Simulation summary

An O atom (of a hydroxyl; neighbours In at 2.09 Å (which has 5 O), In at 2.14 Å (6 O), In at 2.52 Å (7 O); H at 0.996 Å; 1.0 Å from the defect) at interstitial H (charge +1; as a hydroxyl; nearest metals Zn at 2.5 Å, In at 2.6 Å, In at 2.6 Å, In at 2.7 Å and Ga at 2.9 Å) in low-density amorphous InGaZnO4 (5.53 g/cm³) was studied in r2SCAN with half a core hole (remark: such values missed their lab check; a learned potential made the glass), where its O K-edge NEXAFS onset shift referenced to the same atom without the defect equals 1.93 eV and its O K-edge XAS spectral centroid relative to that of the same atom in the absence of the defect equals 1.72 eV.